Computed values

Within PBEsol, polar orthorhombic (Pca21) HfO2 with Er on 12.5% of the cation sites and compensating vacancies on 3.12% of the O sites (stress-free, one quasi-random Hf28Er4O62 cell) (remark: not checked against measurements) is found to have a Hill bulk modulus, B_H of 204 GPa and a G_H of 88 GPa.
Within PBE0-D3(BJ)//ωB97X-D3(BJ), the formation of the TiH2Cl⁺/H⁻ ion pair (cation rearranged) in electron collisions with free TiH3Cl molecules (remark: not checked against measurements) is found to have a minimum energy thermochemically required for the reaction at 0 K of 8.95 eV.
Within HSE06 on r2SCAN geometries, an O atom (bonded to 2 In and 2 Ga; 3.42 Å from the defect) at an O vacancy (charge 0; the missing O was bonded to 1 In and 2 Ga; nearest metals Ga at 1.6 Å, Ga at 1.7 Å, In at 2.0 Å, Ga at 3.0 Å and Ga at 3.3 Å) in amorphous phase of In-Ga-Zn-O with 1:4:1 cation stoichiometry (remark: such values missed their lab check; a learned potential made the glass; the sign means little, as η is near 1) is found to have a C_Q (e²qQ/h) of ¹⁷O of 2.40 MHz.
Within r²SCAN, an In atom (bonded to 5 O; 3.89 Å from the defect) at an O vacancy holding two H (charge +2; as one H on metal and a hydroxyl; the missing O was bonded to 1 Ga and 3 Zn; nearest metals Zn at 1.8 Å, Zn at 1.9 Å, Zn at 2.7 Å, Ga at 3.1 Å and In at 3.4 Å) in InGaZnO4 in the amorphous state (remark: such values missed their lab check, which had only other elements; a learned potential made the glass) is found to have a ¹¹⁵In quadrupole coupling C_Q (eQV_zz/h) of 250 MHz and an electric field gradient asymmetry parameter of 0.30.
Within ωB97M-V//ωB97X-D3(BJ), the gas-phase dissociation GeCl3(NHMe)⁻ → GeCl3 + NHMe⁻ (remark: not checked against measurements) is found to have a dissociation energy at 0 K of 4.36 eV.
Within transition-state theory on r2SCAN+rVV10, the reaction Si2H6(g) → Si2H5* + H* (dissociative adsorption) at the two atoms of one dimer (bare Ge and bare Ge) on clean Si(001)-2×1 with its top two layers of Ge (surface supercell of 2.36 nm²) (remark: this method missed its lab check on barriers) is found to have a log rate (base 10, s⁻¹ per free site) with the gas at 1 Torr as the initial state, at 400 °C of 1.4, a log rate (base 10, s⁻¹ per free site) with the gas at 1 Torr as the initial state, at 600 °C of 1.5, a log rate (base 10, s⁻¹ per free site) with the gas at 1 Torr as the initial state, at 800 °C of 1.6, a log rate (base 10, s⁻¹ per free site) with the gas at 1 Torr as the initial state, at 1000 °C of 1.7, a log10(k/s⁻¹) from the adsorbed state at 400 °C of 8.1 and a log10(k/s⁻¹) from the adsorbed state at 600 °C of 9.0.
Te-doped 3C-SiC (F-43m) with 3.7% of the C sites substituted (1.8×10²¹ cm⁻³) (periodic dopants in charge state q = 0, undoped lattice parameters from r2SCAN, w/o SOC) was studied in HSE06 on r2SCAN geometries (remark: this method missed its lab check), where its theoretical change in E_g with doping (host-like valence edge to host-like conduction edge) equals -0.661 eV.
Li2CuSn2 (I41/amd) (r2SCAN structure) was studied in PBEsol + Boltzmann transport with a constant mean free path (remark: the same calculation in r2SCAN missed its lab check), where its Hall carrier density at 295 K from the absolute value of the average Hall coefficient equals 1.26 ×10²² cm⁻³ and its Hall mobility per nm of mean free path at 295 K equals 2.95 cm²/Vs.
A freestanding 4.98-nm-thick (111)-oriented thin film of cubic platinum (#225) (22 ML, T = 300 K, I ∥ [10-1]) was studied in PBEsol (remark: not checked against measurements), where its Sharvin conductance per unit width equals 119 G₀/nm, its conductance per unit cross-section in the ballistic limit equals 1.85 ×10¹⁵ S/m², its area-normalized ballistic conductance relative to bulk equals 0.864 and its electrical conductivity normalized to the bulk value for the same constant relaxation time equals 0.721.
the activated complex through which WF6 and Al(CH3)2Cl exchange ligands in the gas phase to form WClF5 and Al(CH3)2F (step 2 of 2 along the singlet reaction coordinate) was studied in ωB97X-V, where its Al-F internuclear distance for the bond formed in going from reactants to products equals 1.71 Å and its Mayer bond order (MBO) of the Al–F bond created during the reaction equals 0.86.
Within rev-vdW-DF2, AlH2(Me-amd)* on Al–Ni-terminated NiAl(110) (Me-amd: N,N'-dimethylacetamidinate) (remark: this method missed its lab check) is found to have an adsorption energy E_ads (negative = bound) of -2.15 eV and a formation energy w.r.t. Al(s) + CH4(g) + NH3(g) + H2(g) of 1.95 eV.
The reaction O-H* + HfCl4 → O-HfCl3* + HCl at a full inhibitor layer of bis(dimethylamino)dimethylsilane (bound by SiMe2(NMe2)2 + H* → SiC4H12N* + C2H7N; 1.7 per nm²) on amorphous HfO2 film surface with an areal OH density of 6.7/nm² (supercell area of 1.19 nm²) was studied in optB88-vdW//r2SCAN+rVV10 (remark: not checked against measurements; one patch of a glass that a learned potential made), where its saddle-point energy relative to the isolated reactants equals -0.61 eV, its ΔE‡ (from the adsorbed state) equals 1.52 eV and its shift of the transition-state energy by the inhibitor, inhibited less uninhibited surface, each at its best site equals 0.88 eV.